First-principles data

Task: estimate the r²SCAN result for tetragonal BaSrHf2O6 [P4/mmm] (under +3% shear between [110] and [001]) (remark: doubtful).
Answer: harmonic mean of the directional hole effective masses 1.294 m_e

Task: estimate the GGA-PBEsol result for trigonal PbHgS2 [P3m1].
Answer: harmonic mean of the directional hole effective masses 0.700 m_e